Simulation summary

Q: What does transition-state theory on rev-vdW-DF2//r2SCAN+rVV10 give for tricarbonyl(trimethylenemethane)ruthenium adsorbed on a full inhibitor layer of butylphosphonic acid (bound by BuPO3H2 + OH* → PC4H10O3* + H2O; 3.4 per nm²), less one molecule per cell, on a-SiO2 (4.1 OH/nm²) (1.45 nm² of surface per supercell) (remark: not checked against measurements; one patch of a glass that a learned potential made; the slab has a lower form; with estimated vibrations)?
A: The activation energy of non-dissociative desorption at 250 °C (Arrhenius) is 0.49 eV, the log10 of the rate coefficient for molecular desorption in s⁻¹ at 150 °C is 11.7 and the log10 of the rate coefficient for molecular desorption in s⁻¹ at 250 °C is 12.9.

Task: estimate the transition-state theory on rev-vdW-DF2//r2SCAN+rVV10 result for trimethoxy(propyl)silane adsorbed on bare Pt(111) surface (1.07 nm² of surface per supercell) (remark: this method missed its lab check on desorption; its electronic state is in doubt).
Answer: activation energy of non-dissociative desorption at 250 °C (Arrhenius) 1.01 eV, log10 of the rate coefficient for molecular desorption in s⁻¹ at 150 °C 7.6, log10 of the rate coefficient for molecular desorption in s⁻¹ at 250 °C 9.9, log10 of the rate coefficient for molecular desorption in s⁻¹ at 350 °C 11.5 and log10 of the rate coefficient for molecular desorption in s⁻¹ at 450 °C 12.6

Q: What does transition-state theory on optB88-vdW//r2SCAN+rVV10 give for tricarbonyl(trimethylenemethane)ruthenium adsorbed on a full inhibitor layer of pyridine (bound by pyridine → C5H4N* + H*; 3.8 per nm²), less one molecule per cell, on bare C54-TiSi2(001) (1.57 nm² cell) (remark: not checked against measurements; the slab has a lower form; with estimated vibrations)?
A: The activation energy of non-dissociative desorption at 250 °C (Arrhenius) is 0.72 eV, the log10 of the rate coefficient for molecular desorption in s⁻¹ at 150 °C is 9.0, the log10 of the rate coefficient for molecular desorption in s⁻¹ at 250 °C is 10.7 and the log10 of the rate coefficient for molecular desorption in s⁻¹ at 350 °C is 11.7.

Q: What does transition-state theory on r2SCAN+rVV10 give for bis(tert-butylimido)bis(dimethylamido)molybdenum adsorbed on a full inhibitor layer of 3-hexyne (bound by hexyne → C6H9* + ½ H2; 3.3 per nm²), less one molecule per cell, on bare Mo(110) surface (1.54 nm² of surface per supercell) (remark: not checked against measurements; with estimated vibrations)?
A: The activation energy of non-dissociative desorption at 250 °C (Arrhenius) is 0.83 eV, the base-10 logarithm of the Arrhenius A factor for non-dissociative desorption in s⁻¹ at 250 °C is 19.7, the log10 of the rate coefficient for molecular desorption in s⁻¹ at 150 °C is 9.8, the log10 of the rate coefficient for molecular desorption in s⁻¹ at 250 °C is 11.7 and the log10 of the rate coefficient for molecular desorption in s⁻¹ at 350 °C is 13.0.

Q: What does transition-state theory on HSE06-D3(BJ)//r2SCAN+rVV10 give for HfCl4 adsorbed on a full inhibitor layer of hexanethiol (bound by HexSH + OH* → C6H13S* + H2O; 4.2 per nm²), less one molecule per cell, on a-HfO2 (6.7 OH/nm²) (1.19 nm² of surface per supercell) (remark: not checked against measurements; one patch of a glass that a learned potential made; with estimated vibrations)?
A: The activation energy of non-dissociative desorption at 250 °C (Arrhenius) is 2.11 eV, the log10 of the rate coefficient for molecular desorption in s⁻¹ at 150 °C is -7.4, the log10 of the rate coefficient for molecular desorption in s⁻¹ at 250 °C is -2.6 and the log10 of the rate coefficient for molecular desorption in s⁻¹ at 350 °C is 0.7.

Q: What does transition-state theory on rev-vdW-DF2//r2SCAN+rVV10 give for (cyclopentadienyl)tris(dimethylamido)hafnium adsorbed on a full inhibitor layer of 1,3-dimethylimidazol-2-ylidene (bound by IMe → C5H7N2* + ½ H2; 3.8 per nm²), less one molecule per cell, on bare Ru(0001) surface (1.57 nm² of surface per supercell) (remark: not checked against measurements; with estimated vibrations)?
A: The activation energy of non-dissociative desorption at 250 °C (Arrhenius) is 0.84 eV, the log10 of the rate coefficient for molecular desorption in s⁻¹ at 150 °C is 9.1, the log10 of the rate coefficient for molecular desorption in s⁻¹ at 250 °C is 11.0 and the log10 of the rate coefficient for molecular desorption in s⁻¹ at 350 °C is 12.3.

Task: estimate the transition-state theory on r2SCAN+rVV10 result for WCl5 adsorbed on a full inhibitor layer of bis(dimethylamino)dimethylsilane (bound by SiMe2(NMe2)2 + H* → SiC4H12N* + C2H7N; 1.8 per nm²), less one molecule per cell, on amorphous Al2O3 with 7.2 OH per nm² (1.11 nm² cell) (remark: not checked against measurements; one patch of a glass that a learned potential made; the slab has a lower form; with estimated vibrations).
Answer: activation energy of non-dissociative desorption at 400 °C (Arrhenius) 1.77 eV, base-10 logarithm of the Arrhenius A factor for non-dissociative desorption in s⁻¹ at 400 °C 18.1, log10 of the rate coefficient for molecular desorption in s⁻¹ at 250 °C 1.0, log10 of the rate coefficient for molecular desorption in s⁻¹ at 400 °C 4.8 and log10 of the rate coefficient for molecular desorption in s⁻¹ at 550 °C 7.2

Q: What does transition-state theory on rev-vdW-DF2//r2SCAN+rVV10 give for tetrakis(ethylmethylamido)hafnium adsorbed on a full inhibitor layer of butanethiol (bound by BuSH → C4H9* + S* + ½ H2; 2.7 per nm²), less one molecule per cell, on bare W(110) surface (1.48 nm² of surface per supercell) (remark: not checked against measurements; with estimated vibrations)?
A: The activation energy of non-dissociative desorption at 250 °C (Arrhenius) is 0.94 eV, the log10 of the rate coefficient for molecular desorption in s⁻¹ at 150 °C is 9.2, the log10 of the rate coefficient for molecular desorption in s⁻¹ at 250 °C is 11.4 and the log10 of the rate coefficient for molecular desorption in s⁻¹ at 350 °C is 12.8.

Task: estimate the transition-state theory on rev-vdW-DF2//r2SCAN+rVV10 result for HfCl4 adsorbed on OH-terminated 4H-SiC(0001) (one OH per surface Si atom) (0.98 nm² of surface per supercell) (remark: not checked against measurements; on the hexagonally stacked one of this polytype's two terraces).
Answer: activation energy of non-dissociative desorption at 250 °C (Arrhenius) 0.79 eV, log10 of the rate coefficient for molecular desorption in s⁻¹ at 150 °C 8.7, log10 of the rate coefficient for molecular desorption in s⁻¹ at 250 °C 10.5, log10 of the rate coefficient for molecular desorption in s⁻¹ at 350 °C 11.7 and log10 of the rate coefficient for molecular desorption in s⁻¹ at 450 °C 12.5

Q: What does transition-state theory on r2SCAN+rVV10 give for bis(cyclopentadienyl)ruthenium adsorbed on a full inhibitor layer of butanal (bound by butanal → C4H8O*; 0.9 per nm²) on amorphous Si3N4 with 4.3 NH2 and 4.3 NH per 100 Å² of surface (1.16 nm² of surface per supercell) (remark: not checked against measurements; one patch of a glass that a learned potential made; the slab has a lower form; with estimated vibrations)?
A: The activation energy of non-dissociative desorption at 250 °C (Arrhenius) is 0.81 eV, the base-10 logarithm of the Arrhenius A factor for non-dissociative desorption in s⁻¹ at 250 °C is 16.3, the log10 of the rate coefficient for molecular desorption in s⁻¹ at 150 °C is 6.6, the log10 of the rate coefficient for molecular desorption in s⁻¹ at 250 °C is 8.5 and the log10 of the rate coefficient for molecular desorption in s⁻¹ at 350 °C is 9.7.

Q: What does transition-state theory on rev-vdW-DF2//r2SCAN+rVV10 give for HfCl4 adsorbed on a full inhibitor layer of aniline (bound by aniline + OH* → C6H6N* + H2O; 2.3 per nm²), less one molecule per cell, on hydroxylated monoclinic ZrO2(-111), with 4.5 bridging OH per nm² (1.33 nm² cell) (remark: not checked against measurements; with estimated vibrations)?
A: The activation energy of non-dissociative desorption at 250 °C (Arrhenius) is 2.32 eV, the log10 of the rate coefficient for molecular desorption in s⁻¹ at 150 °C is -10.4, the log10 of the rate coefficient for molecular desorption in s⁻¹ at 250 °C is -5.1 and the log10 of the rate coefficient for molecular desorption in s⁻¹ at 350 °C is -1.5.

Q: What does transition-state theory on r2SCAN+rVV10 give for HfI4 adsorbed on a full inhibitor layer of 3-hexyne (bound by hexyne → C6H9* + ½ H2; 2.7 per nm²), less one molecule per cell, on bare Cu(111) surface (1.48 nm² of surface per supercell) (remark: not checked against measurements; the inhibitors move aside, over an unknown barrier; with estimated vibrations)?
A: The activation energy of non-dissociative desorption at 250 °C (Arrhenius) is 2.65 eV, the base-10 logarithm of the Arrhenius A factor for non-dissociative desorption in s⁻¹ at 250 °C is 18.2, the log10 of the rate coefficient for molecular desorption in s⁻¹ at 150 °C is -13.4, the log10 of the rate coefficient for molecular desorption in s⁻¹ at 250 °C is -7.3 and the log10 of the rate coefficient for molecular desorption in s⁻¹ at 350 °C is -3.2.